Calculated properties

Within LAK ΔSCF on r²SCAN geometries, a Ga atom (neighbours O at 1.78, 1.83, 1.87 and 1.91 Å; nearest metal Ga at 3.12 Å; 2.39 Å from the defect) at interstitial H (charge +1; as a hydroxyl; nearest metals Ga at 2.4 Å, Ga at 2.5 Å, Ga at 2.5 Å, Zn at 3.0 Å and Ga at 3.1 Å) in amorphous Ga-Zn-O with Ga:Zn = 5:1 (remark: not checked against measurements; a learned potential made the glass; without the cell's charged background, about 0.2 eV higher per unit of positive charge) is found to have a core-level Ga 2p binding-energy shift (relative to its element's mean in the defect-free film) of 0.30 eV.